Simulation summary

| compound | space group | case | method | calculated band gap [eV] |
|---|---|---|---|---|
| HfTlS2Cl | P21/m, No. 11 | uniaxial ε_[010] = +3%, ε_⊥ = 0 | GGA-PBEsol | 1.24 |
| InGeS | P4/nmm | - | HSE | 0.00 |
| YScZnNi | F-43m | - | HSE | 0.00 |
| NiPd2Ta | P4/mmm, No. 123 | under biaxial strain of -2.4% in the (001) plane | vdW-DF2 | 0.00 |
| TlCs4Cl5 | I4, No. 79 | uniaxial strain ∥ [100]: +2.4% | HSE | 5.25 |
| Ba2LuTaO6 | Fm-3m | - | HISS+SOC | 5.82 |
| Ba5Sb2P2 | Cc, No. 9 | - | AM05 | 0.67 |
| Rb2BaMgSb2 | P-4m2 | - | HSE | 1.16 |